Calculated properties

rhodium aluminide (RhAl) (Pm-3m), solute Y atoms, chemical-potential range limited by precipitation of the pure elements or by vacancies forming spontaneously, without other compounds as competing phases by RPBE on r2SCAN geometries (remark: the same calculation in r2SCAN missed its lab check; this route is in doubt) -> equilibrium activation energy Q for diffusion via Al vacancies in the Rh-rich limit, measured from its lowest-energy site 1.70 eV, equilibrium activation energy for diffusion by the Al vacancy mechanism, relative to its most stable site (Al-rich limit) 3.28 eV
Rh(acac) adsorbed on Rh(100), acac: acetylacetonate by rev-vdW-DF2 -> shortest adsorbate-surface Rh-Rh bond length 2.50 Å, nearest-neighbour C_ads–Rh_surf distance 2.21 Å, nearest-neighbour O_ads–Rh_surf distance 2.02 Å, r_max(C–C), adsorbate-internal bonds 1.51 Å, d_max(C-O) within the adsorbate 1.35 Å, internal Rh-O bond length of the adsorbate 1.95 Å